Simulation summary

DFT-LDA gives GeLa3 [Pm-3m, cubic] a formation energy of -0.44 eV per atom. rVV10 gives HfMoS6Ta [P3m1, trigonal] a density of 5.920 g/cm³, a mean distance to the nearest neighbour of 2.506 Å, a lattice constant a of 3.382 Å, a lattice constant c of 18.34 Å and a mean distance from the Hf site to its 6 nearest neighbours of 2.539 Å. HSE predicts that AsSc2Te [P63/mmc, hexagonal] has a density of states within about 0.2 eV of the Fermi level of 0.440 states/eV per atom. SOGGA predicts that RbAgAlF6 [C2] has a volume of 16.9 Å³ per atom. GGA-PBEsol predicts that AgAl6 [C2/m, monoclinic] (at the lattice parameters of CuAl6) has a density of states within about 0.2 eV of the Fermi level of 0.385 states/eV per atom. GGA-PBEsol predicts that GeLi2N2 [I4/mmm, tetragonal] has a lowest optical phonon at the zone centre (negative if imaginary) of 167.1 cm⁻¹, a mean electronic relative permittivity of 4.350, a mean lattice thermal conductivity at 300 K of 9.887 W/(m K), a lattice thermal conductivity across the c axis at 300 K of 8.948 W/(m K), a lattice thermal conductivity along the c axis at 300 K of 11.77 W/(m K) and a mean lattice thermal conductivity at 300 K with a single isotope of each element of 10.28 W/(m K). r²SCAN gives GeMoO2 [R-3m, rhombohedral] (ε = -3% along [11-20], all other strain components zero) (remark: without LO-TO splitting) a highest zone-center phonon frequency of 596 cm⁻¹. r²SCAN predicts that CuGaTe4Zn2 [I-42m, tetragonal] (+0.8% isotropic strain within the (100) plane) has an energy relative to the unstrained cell of 0.799 meV/atom and a mean in-plane stress, positive in tension of 0.563 GPa.